DFT results

Within r2SCAN, CoPtAl2 (space group Fm-3m) is found to have a magnetic moment per atom of 0.00 μB per atom.